orthorhombic Ga4In2AuCuLa2 (space group No. 25), superlattice, 1/1 stacking by r²SCAN → mean interatomic distance between gold and its 5 nearest neighbouring atoms 2.636 Å